{"formula": "KBiP4O12", "sg": "P2_1", "xc": "r²SCAN + spin-orbit coupling", "energy separation of the spin-split valence bands [meV]": 6, "magnitude of the conduction-band spin splitting [meV]": 200, "conduction band spin splitting parameter αc [eV Å]": 0.83}
{"formula": "Ba3Nb5O15", "sg": "P4/mbm", "xc": "r2SCAN", "avg. Bader vol. (Ba) [Å³]": 22.5, "avg. Bader vol. (Nb) [Å³]": 9.1, "avg. Bader vol. (O) [Å³]": 13.7}
{"formula": "Ti3Pd2Pt3", "sg": "Immm", "xc": "r2SCAN", "elastic constant C11 [GPa]": 267, "elastic constant C12 [GPa]": 202, "elastic constant C13 [GPa]": 188, "elastic constant C22 [GPa]": 277, "elastic constant C23 [GPa]": 131, "elastic constant C33 [GPa]": 254}
{"formula": "iron germanide (Fe3Ge2)", "sg": "P-6m2", "xc": "r2SCAN", "3d orbital population per Fe atom (occupied states)": 6.8, "occupied Fe 3d band centre relative to EF [eV]": -2.78, "4s orbital population per Ge atom (occupied states)": 1.5, "occupied Ge 4s band centre relative to EF [eV]": -9.42, "4p orbital population per Ge atom (occupied states)": 3.1, "occupied Ge 4p band centre relative to EF [eV]": -3.92}
{"formula": "MgCo5(P2O7)4", "sg": "P-1", "xc": "r²SCAN+U", "3d orbital population per Co atom (occupied states)": 6.8, "occupied Co 3d band centre relative to the VBM [eV]": -4.89, "3p orbital population per P atom (occupied states)": 1.1, "occupied P 3p band centre relative to the VBM [eV]": -6.00, "2p orbital population per O atom (occupied states)": 5.1, "occupied O 2p band centre relative to the VBM [eV]": -3.75}
{"formula": "C10H8Br2CdCl2N2", "sg": "P2_1/c", "xc": "r²SCAN+rVV10", "electron effective mass me* at 28° from a [mₑ]": 3.9, "electron effective mass me* at 11° to [10−1] [mₑ]": 4.7}
{"formula": "Sr3ZnRhO6", "sg": "R-3c", "xc": "r2SCAN", "Drude plasma frequency [eV]": 0.99, "vF,rms [×10⁵ m/s]": 1.11, "ρλ [×10⁻¹⁶ Ω m²]": 59.9, "plasma frequency along the direction where it is lowest [eV]": 0.53, "ωp,max [eV]": 1.55, "resistivity × MFP along the best axis [×10⁻¹⁶ Ω m²]": 26.1}
{"formula": "potassium lithium palladium oxide (K2Li2PdO4)", "sg": "C2/m", "xc": "r2SCAN", "E_form [eV/atom]": -1.4}
{"formula": "sodium iron oxide (Na3FeO3)", "sg": "Cc", "xc": "HSE06", "calculated min. direct gap [eV]": 3.74}
{"formula": "lanthanum praseodymium nitride (La4PrN5)", "sg": "Immm", "xc": "r2SCAN", "m*_DOS (electrons) [mₑ]": 0.62, "300 K effective density of conduction-band states NC [per cm³]": 1.2e+19, "energy difference between the first and second conduction bands [eV]": 0.17, "hole effective mass mh* [mₑ]": 0.71, "hole density-of-states effective mass [mₑ]": 1.4, "effective density of states for holes at T = 300 K [per cm³]": 4.1e+19}
{"formula": "Fe4Rh2GaSi", "sg": "P-4m2", "xc": "r2SCAN", "4p orbital population per Ga atom (occupied states)": 2.6, "occupied Ga 4p band centre relative to EF [eV]": -4.02, "3p orbital population per Si atom (occupied states)": 3.0, "occupied Si 3p band centre relative to EF [eV]": -4.70}
{"formula": "Ba8SrGa2", "sg": "C2/m", "xc": "r2SCAN", "volume [Å³/atom]": 51}
{"formula": "lithium magnesium rhodium oxide (Li2MgRhO4)", "sg": "P2/m", "xc": "r2SCAN", "orbital-resolved DOS at EF for Rh 4d (eV⁻¹ per Rh atom)": 1.73, "orbital-resolved DOS at EF for O 2p (eV⁻¹ per O atom)": 0.36}
{"formula": "hafnium nickel phosphide (HfNi5P2)", "sg": "Immm", "xc": "r2SCAN", "elastic constant C44 [GPa]": 54.7, "elastic constant C55 [GPa]": 101, "elastic constant C66 [GPa]": 80.9}
{"formula": "Mg-Zn-Al compound MgZnAl3", "sg": "P2_1/m", "xc": "r2SCAN", "absolute value of the nuclear quadrupole coupling constant of zinc [MHz]": 5.36, "frequency of the uppermost Zn NQR line [MHz]": 1.46}
{"formula": "OsCl2F2", "sg": "Cmmm", "xc": "r²SCAN+rVV10", "pressure coefficient of the band gap dE_g/dP [meV/GPa]": -57.8, "calculated bandgap volume deformation potential αV [eV]": 1.23, "calculated logarithmic volume derivative of the minimum direct bandgap [eV]": 1.40, "relative change in magnetic moment per unit volumetric strain, (dM/M)/(dV/V)": 0.17, "bulk modulus [GPa]": 21.3}
{"formula": "BaNdAgS3", "sg": "Cmcm", "xc": "r²SCAN+rVV10", "remark": "4f levels left out", "E_hull [meV per atom]": 0.0, "density [g/cm^3]": 5.34}
{"formula": "lanthanum titanium oxide (La3Ti4O12)", "sg": "Pnma", "xc": "r²SCAN+U", "effective electron mass in the b direction [mₑ]": 2.1, "effective electron mass in the a direction [mₑ]": 2.3, "electron effective mass along c [mₑ]": 3.6}
{"formula": "ReSbO2F8", "sg": "P2_1/c", "xc": "r²SCAN+rVV10", "rhenium electric field gradient (Vzz) [×10²¹ V/m²]": 24.4, "EFG asymmetry (Re)": 0.89, "absolute value of the nuclear quadrupole coupling constant of rhenium [MHz]": 1144, "frequency of the uppermost Re NQR line [MHz]": 308}
{"formula": "blödite-type Na2Fe(SO4)2·4H2O", "xc": "r²SCAN+U", "sulfur electric field gradient (Vzz) [×10²¹ V/m²]": -1.12, "EFG asymmetry (S)": 0.17, "absolute value of the nuclear quadrupole coupling constant of sulfur [MHz]": 1.88, "frequency of the uppermost S NQR line [MHz]": 0.942}
{"formula": "La-Rh-Ga compound La4Rh7Ga6", "sg": "Im-3m", "xc": "r2SCAN", "avg. Bader vol. (La) [Å³]": 19.9, "avg. Bader vol. (Rh) [Å³]": 20.4, "avg. Bader vol. (Ga) [Å³]": 16.6}
{"formula": "lithium cerium zirconium selenide (Li4Ce3ZrSe8)", "sg": "R-3m", "xc": "r2SCAN", "calculated energy band gap [eV]": 0.0}
{"formula": "Ca-Rh-Sn compound Ca2Rh2Sn", "sg": "Immm", "xc": "r2SCAN", "product of resistivity and electron mean free path along the least favourable axis [×10⁻¹⁶ Ω m²]": 22.2}
{"formula": "potassium gadolinium nickel oxide (KGdNiO3)", "sg": "Cmcm", "xc": "r²SCAN+U", "E_form [eV/atom]": -2.2}